First-principles data

Calculations on the Mo_i defect in hexagonal gallium nitride (charge +1, spin 1/2, about C3v symmetry, nucleus: Ga with 4 N at 1.93 to 1.95 Å, 3.78 Å from the atom with the most spin, mean of 3 alike) with r2SCAN on HSE06 geometries (remark: the sign means little, as η is near 1) yield a ⁶⁹Ga quadrupole coupling constant of 2.43 MHz.